{"formula": "F on O's site in a stack of amorphous SiO2 between TaN(001) electrodes with 4.0 more O per nm²", "case": "in amorphous SiO2, 9.2 Å from the outermost electrode layer at interface 1, site with 2 Si nearest neighbours, areal density 8.0×10¹³ cm⁻²", "xc": "LAK", "remark": "one site in one model; a lone defect's would differ; not checked against measurements", "formation energy with E_F at the electrode Fermi level, relative to F2 and O2 molecules [eV]": 2.06}
{"formula": "oxygen vacancy in a stack of (010)-oriented monoclinic HfO2 between two Mo(110) electrodes", "case": "site in the monoclinic-phase HfO2 film with 4 Hf bonds, 6.7 Å from the electrode's outermost plane at interface 1, 9.4×10¹³ cm⁻²", "xc": "LAK", "remark": "one site in one model; not checked against measurements", "formation energy at the metal gate Fermi level, chemical potential from O2 molecules [eV]": 6.69, "ΔE_scav for O from this site to an interstitial position in the bulk-like part of the electrode (< 0 favourable) [eV]": 6.08, "energy to move O from this site to the nearer interface (negative if favorable) [eV]": 2.05}
{"formula": "substitutional F on the N site in the TiN(001)/m-HfO2(010)/TiN(001) MIM stack, O-rich by 7.5 per nm²", "case": "electrode termination layer at interface 1, number of Ti neighbours = 5, sheet density 9.4×10¹³/cm²", "xc": "r2SCAN", "remark": "one site in one model; includes a wider rearrangement of the stack; not checked against measurements", "formation energy with E_F at the electrode Fermi level, relative to F2 and N2 molecules [eV]": -3.77}
{"formula": "interstitial Cl in a Ti3AlC(001)/m-HfO2(001)/Ti3AlC(001) stack", "case": "d = 1.9 Å from the electrode's outermost plane, interface 1, 7.5×10¹³ cm^-2", "xc": "HSE06", "remark": "one site in one model; includes a false magnetism of the electrode; far spins add noise; not checked against measurements", "formation energy at the metal gate Fermi level, chemical potential from Cl2 molecules [eV]": -1.20}